Computed values

Within HSE06 ΔSCF on r²SCAN+rVV10 geometries, a Cl atom (bonded to Sn; Cl-Sn 2.33 Å; one of 3 alike) of intact adsorbed SnCl4 on OH/H-terminated Si(100)-(2×1) (one of each per dimer, all OH on the same side of the dimer row) (coverage 0.85 per nm²) (remark: not checked against measurements; the surface is metastable, as it has a lower form; at best metastable, as a reacted form is lower; less sure, as electrons probably drifted into a level that the hole pulls down) is found to have a Cl 2p3/2 XPS chemical shift referenced to the Cl atom bonded to Sn in the free SnCl4 molecule of -2.35 eV.

Within rev-vdW-DF2, Ga in place of one Ti atom 3.1 Å below the Si/Ti-terminated TiSi(210) surface (axes b < c < a, Ga relaxes off the site) (remark: this method missed its lab check on pure metals) is found to have a substitution energy E_sub with GaH3 gas minus 3/2 H2 as the Ga reservoir and solid Ti as the Ti reservoir of 1.52 eV and a ΔE_seg (this site minus the equivalent site at 5.1 Å depth) of -0.54 eV.

A C_O center in hexagonal La2O3 (net spin 1 μB at charge +3 and 2 μB at charge +2, in a metastable form at charge +2) was studied in HSE06 hybrid DFT (remark: one charge is never the lowest (negative U); a lower electronic state was found; such energies were too low in their lab check), where its vertical emission energy for radiative electron capture at charge state +3 equals 0.10 eV and its vertical photoionization energy for electron emission from charge state +2 equals 2.33 eV.

the aqueous oxidation of the Ge-Ge bond of Ge(OGeH3)2(GeH3)-GeH3 (a cluster model of germanium under its native oxide) by H2O2 (3 further explicit waters, etchant at 1 mol/L, multistep oxidation) was studied in ωB97M-V/SMD//B3LYP-D4 (remark: this method missed its lab check; ωB97M-V's barriers for Ge and SiGe are far above those from measured etch rates), where its free energy of activation ΔG_act (25 °C, max. rise from reactants or any prior minimum) equals 130.9 kJ/mol, its log10 of the per-bond transition state theory rate in s⁻¹ at 25 °C in 1 M etchant equals -10.1 and its base-10 logarithm of the second-order rate constant per bond in L/(mol·s) from the Eyring equation at 25 °C and infinite dilution equals -10.1.

The Si_Hf–V_O complex in baddeleyite-type HfO2 (on the O site with 3 Hf neighbours at a mean 2.08 Å, net spin 0 μB at charge -2 and 1 μB at charge -3, in a metastable form at charge -3) was studied in HISS (remark: a lower electronic state was found; it has rearranged away from the named sites; one charge is never the lowest (negative U); such values missed their lab check), where its energy released on relaxing charge state -2 from the equilibrium geometry of charge state -3 to its own equals 1.20 eV, its Huang–Rhys factor on the q = -2 potential energy surface, starting from the q = -3 structure equals 49, its accepting-mode phonon energy ħΩ for charge state -2, along the -2/-3 configuration coordinate equals 20 meV, its energy released on relaxing charge state -3 from the equilibrium geometry of charge state -2 to its own equals 0.95 eV, its Huang–Rhys factor on the q = -3 potential energy surface, starting from the q = -2 structure equals 39 and its accepting-mode phonon energy ħΩ for charge state -3, along the -2/-3 configuration coordinate equals 19 meV.

Within RPBE//rev-vdW-DF2, Mo(PF3)6* dissociation into Mo(PF3)5* and PF3* on I-precovered Mo(110) (3.4 I/nm²) (1.75 nm² cell) (remark: a ligand is bound by another atom than usual; the barrier may be too high, as the path starts above the reactants' lowest state; only an estimate, as no saddle converged; the reactant is unbound in this method, so this means little) is found to have an activation energy from the adsorbed reactant of 1.33 eV.

Within LAK ΔSCF on r²SCAN geometries, the nearest metal to an H on metal at an O vacancy holding one H (charge +1) in amorphous indium-zinc oxide (2:1 In:Zn) (remark: not checked against measurements; a learned potential made the glass; some sites include a lasting rearrangement of the glass) is found to have a dispersion (1 s.d.) of zinc 2p core-level shifts among the 7 such sites occupied by zinc of 0.27 eV.

An ordered monolayer of the thiol C18H38S (R-SH → RS* + H*, R = octadecyl, H* on a surface anion) on bare α-Al2O3(0001) was studied in BEEF-vdW on rev-vdW-DF2 geometries (remark: not checked against measurements; a small difference, which magnifies errors), where its reaction energy per additional molecule as coverage goes from 2.56 to 3.41 nm⁻² (negative if favourable) equals -2.4 eV and its reaction energy per additional molecule as coverage goes from 3.41 to 5.11 nm⁻² (negative if favourable) equals -1.4 eV.

A Ga atom (bonded to 4 O; 2.91 Å from the defect) at an O vacancy (charge 0; the missing O was bonded to 2 In and 1 Ga; nearest metals Ga at 1.5 Å, In at 2.4 Å, In at 2.5 Å, Zn at 2.9 Å and Ga at 2.9 Å) in amorphous In-Ga-Zn-O (In:Ga:Zn = 2:3:1) was studied in r2SCAN meta-GGA (remark: not checked against measurements; a learned potential made the glass; with the core hole its sign may differ), where its initial-state Ga 1s core-level binding energy shift relative to the Ga average in the defect-free film equals 0.14 eV and its initial-state contribution to the Ga 1s binding energy shift, referenced to the same atom with no defect present equals 0.02 eV.

Within HSE06 hybrid DFT, interstitial O near the interface of Al2O3 on cation-terminated In0.5Ga0.5As(001) (0.7 Å into the In0.5Ga0.5As from interface 2, the lower cation-terminated (001) face of In0.5Ga0.5As against Al2O3, bonded to 1 Al + 1 Ga + 1 In at charge 0, bonded to 1 Al + 1 Ga at charge -2) (remark: one site in one model; one charge is only metastable; the defect moves or rebonds away from this site; not converged with the cell's size; this method missed its lab check) is found to have an E(0/-2) − EV, with EV of In0.5Ga0.5As of 0.75 eV, a (0/-2) charge transition level below the CBM of In0.5Ga0.5As of -0.23 eV, a Fermi level above the amorphous Al2O3 VBM at which charge states 0 and -2 have equal formation energy of 2.72 eV and a conduction band minimum of amorphous Al2O3 minus the (0/-2) charge transition level of 2.72 eV.

Within optB88-vdW//rev-vdW-DF2, the reaction cyclo[C(CHC)CCCHCH]* → cyclo[CCCCHCH]* + CHC* on Ru(10-15) precovered with 8.9 O per nm² (1.35 nm² cell) (remark: the same calculation in rev-vdW-DF2 missed its lab check on clean surfaces' barriers; the layer rearranges into a higher form than its reference, and a lower one may exist; the search may have missed a lower arrangement of the layer) is found to have an activation energy from the adsorbed reactant of 1.52 eV, a transition-state energy relative to the separately adsorbed products of 0.78 eV and a ΔETS relative to the clean surface (gas-phase reference for both) of 2.12 eV.

the solution-phase equilibrium [In(CH2N5)(CH3N5)(OH)(H2O)3]⁺ ⇄ [In(CH2N5)2(OH)(H2O)3] + H⁺ (solvent: water) (ligand, in any protonation state: 5-aminotetrazolate) was studied in PBE0-D3(BJ)/SMD//B3LYP-D4 with no outer waters and a literature proton hydration energy (remark: the same calculation in ωB97M-V/SMD missed its lab check; the method's mean absolute error on like measurements is 4.1 log units), where its negative base-10 logarithm of the acid dissociation constant at 25 °C equals 6.2.